| Compound | Symmetry | System | Theory | Remark | Result |
|---|---|---|---|---|---|
| L21 LuCu<sub>2</sub>In | - | relaxed using the r2SCAN functional | r²SCAN + Boltzmann transport with a constant mean free path | this method missed its lab check; the mean Hall coefficient's sign depends on the scattering that is assumed; the bands' parts of the mean Hall coefficient nearly cancel, so unequal scattering could change even its sign | low-field ordinary Hall constant at 295 K (positive if hole-like) 0.905 ×10⁻¹⁰ m³/C |
| Sc-doped wurtzite GaN with Sc on 33.3% of cation sites | - | (0001) film, ε<sub>xx</sub> = ε<sub>yy</sub> = 0%, single SQS cell (Ga<sub>32</sub>Sc<sub>16</sub>N<sub>48</sub>) | DFT (LDA) | not checked against measurements | unit-cell edge length a 3.270 angstrom; c-axis lattice parameter 5.141 angstrom |
| alpha-quartz silica | P3<sub>2</sub>21 | Al incorporated on the Si sublattice, under the most favourable growth conditions for the dopant, Δμ_Al = -6.64 eV and Δμ_Si = -6.86 eV relative to the elemental phases | r²SCAN with HSE06 band edges + a polaron self-interaction correction | not checked against measurements | formation energy E<sub>f</sub> of the defect with charge 0 for a Fermi level at the top of the valence band 1.77 eV |
| the gas-phase ligand exchange WCl6 + SiH(CH3)3 → WHCl5 + SiCl(CH3)3 | - | - | transition-state theory with Eckart tunneling on r²SCAN-D4//ωB97X-D3(BJ) | not checked against measurements; part of the path wasn't followed, so the barrier may be higher | log10 k at 100 °C (high-pressure limit, k in cm³ molecule⁻¹ s⁻¹) -24.5; log10 k at 200 °C (high-pressure limit, k in cm³ molecule⁻¹ s⁻¹) -22.4; log10 k at 300 °C (high-pressure limit, k in cm³ molecule⁻¹ s⁻¹) -20.9; log10 k at 400 °C (high-pressure limit, k in cm³ molecule⁻¹ s⁻¹) -19.9 |
| (110) ZnF<sub>2</sub> surface | - | reaction Zn* + 2 F* + 2 NH3(g) → Zn vacancy + ZnF2(NH3)2(g) at a top Zn atom (originally bonded to 5 F), surface unit cell of 1.65 nm² | RPBE//r²SCAN+rVV10 | not checked against measurements | energy change of the overall reaction per etched atom 0.66 eV |
| amorphous In-Ga-Zn-O (In:Ga:Zn = 2:2:1) | - | Ga atom (bonded to 4 O; 2.44 Å from the defect) at interstitial H (charge -1; as a hydroxyl; nearest metals Ga at 2.4 Å, Zn at 2.4 Å, Ga at 2.6 Å, In at 2.8 Å and Zn at 2.9 Å) | LAK on r²SCAN geometries | such values missed their lab check; a learned potential made the glass; it may ionize in a larger cell; metals trap two of the electrons, and in HSE06 such forms are almost never as stable as charge +1 | C_Q (e²qQ/h) of ⁷¹Ga -11.3 MHz |
| Ru(CO) adsorbed on Ru(0001) with an O precoverage of 9.8 nm⁻² | - | 1.02 nm² surface supercell | rev-vdW-DF2 | - | net Bader charge of the adsorbate 0.33 e; adsorbate-induced work function change -0.39 eV; largest harmonic frequency of the adsorbed species 1960 cm^-1 |
| YAl3N4 | Cm | Zn on Al's site, an ordered alloy, on the 2a site with 4 N neighbours at a mean 1.96 Å | DFT-r2SCAN | the spin is unsure; this charge state isn't settled | Zn local moment for q = 0 (PAW sphere) 0.01 μ_B |
| the reaction MoH2(EtCp)2* + H* → MoH(EtCp)2* + H2* on Mo(110) | - | - | rev-vdW-DF2 | this method puts whole depositions too far uphill | reaction energy with each species adsorbed separately 0.78 eV |
| amorphous In-Ga-Zn oxide (In:Ga:Zn = 1:1:2) | - | O atom (bonded to 1 In and 3 Zn; 3.19 Å from the defect) at interstitial H (charge -1; as H on metal; nearest metals Ga at 1.7 Å, In at 1.9 Å, Zn at 2.7 Å, In at 3.1 Å and Zn at 3.2 Å) | DFT-r2SCAN | not checked against measurements; a learned potential made the glass; usually not the lowest form at this charge; without the cell's charged background, about 0.2 eV higher per unit of positive charge; with the core hole its sign may differ | initial-state O 1s core-level shift (CLS) from the mean O binding energy in the defect-free film 0.13 eV; O 1s binding energy shift in the initial-state approximation, relative to the same atom without the defect 0.02 eV |
| initially bare Cu(100), after adsorbing 1.0 Cl per nm² | - | reaction HCl(g) → Cl(surface) + 1/2 H2(g), 1.01 nm² cell | r²SCAN+rVV10 | this method missed its lab check | avg. reaction energy, zero to current coverage -1.52 eV |
| amorphous InGaZnO4 of low density (5.24 g/cm³) | - | O atom (bonded to 2 In and 1 Ga; 3.69 Å from the defect) at interstitial H (charge -1; as a hydroxyl; nearest metals Zn at 2.5 Å, In at 2.5 Å, In at 2.6 Å, Zn at 2.6 Å and In at 3.6 Å) | HSE06 on r²SCAN geometries | such values missed their lab check; a learned potential made the glass; metals trap two of the electrons, and in HSE06 such forms are almost never as stable as charge +1; includes a lasting rearrangement of the glass | nuclear quadrupole coupling constant C_Q of ¹⁷O 6.01 MHz |